{"formula": "a-Si:H with C_H = 10 at.% (simulation cell: H12Si108)", "case": "reaction Si-H + HF → Si-F + H2 of one molecule with one Si-H bond, at one 1.49 Å bond picked for a low transition state, with the attacked Si bonded to H at 1.49, H at 1.49, Si at 2.30 and Si at 2.30 Å, and the leaving H to Si at 1.49 Å, the 1st of 2 such, in the product", "xc": "r²SCAN+rVV10", "remark": "a learned potential made the glass", "Si···F separation of the attacked centre and the guest molecule's F [angstrom]": 1.63}
{"formula": "hydrogenated amorphous SiC with 42 atomic percent hydrogen (simulated as Si40C44H60)", "case": "reaction Si-H + HF → Si-F + H2 of one molecule with one Si-H bond, at one 1.48 Å bond picked as typical, with the attacked Si bonded to 1 H and 3 C, and the leaving H to 1 Si, in the product", "xc": "r²SCAN+rVV10", "remark": "the glass is a bond-switching model", "Si···F separation of the attacked centre and the guest molecule's F [angstrom]": 1.63}
{"formula": "hydrogenated amorphous silicon carbonitride (SiCN:H) with 39% H (modelled as Si36N22C28H54)", "case": "reaction Si-H + HF → Si-F + H2 of one molecule with one Si-H bond, at one 1.5 Å bond picked as typical, with the attacked Si bonded to 1 H, 1 N and 2 C, and the leaving H to 1 Si, in the product", "xc": "r²SCAN+rVV10", "remark": "the glass is a bond-switching model", "Si···F separation of the attacked centre and the guest molecule's F [angstrom]": 1.65}